Computed values

Calculations on a polar tetragonal (P4mm) PbTiO3(001) slab between the (001) faces of two short-circuited vanadium electrodes (17 cation planes thick, ending in PbO, bcc V strained to fit the film, abrupt single-domain model, planes counted from the interface that the polarization points away from) with r²SCAN+rVV10 (remark: not checked against measurements; the electrode is strained by up to 7.9%) yield a mean cation Bader charge in cation plane 13 of 1.42 e, a mean cation Bader charge in cation plane 14 of 2.28 e, a mean cation Bader charge in cation plane 15 of 1.42 e, a mean cation Bader charge in cation plane 16 of 2.24 e and a mean cation Bader charge in cation plane 17 of 0.51 e.
With r²SCAN+rVV10, we obtain for a short-circuited metal-ferroelectric-metal capacitor of P4mm BaTiO3(001) with SrO-terminated SrRuO3(001) as the metal (17 cation planes thick, ending in TiO2, at -3% biaxial strain, cubic perovskite SrRuO3 strained to fit the film, abrupt single-domain model, planes counted from the interface that the polarization points away from) (remark: not checked against measurements) a mean cation Bader charge in cation plane 13 of 2.28 e, a mean cation Bader charge in cation plane 14 of 1.56 e, a mean cation Bader charge in cation plane 15 of 2.28 e, a mean cation Bader charge in cation plane 16 of 1.55 e and a mean cation Bader charge in cation plane 17 of 2.27 e.